Computed values

Within r2SCAN, a (001) film of Co3PtNi2 (about 10 Å thick) is found to have a near-Fermi-level density of states (DOS, window half-width ≈ 0.2 eV) of 0.903 states/eV per atom and a largest local spin magnetic moment μ_spin of 2.122 μ_B.